crystal	functional	Bader partial charge averaged over Ca sites [e]	Bader partial charge averaged over Rh sites [e]	Bader partial charge averaged over O sites [e]
post-perovskite CaRhO3	DFT-r2SCAN	1.59	1.57	-1.05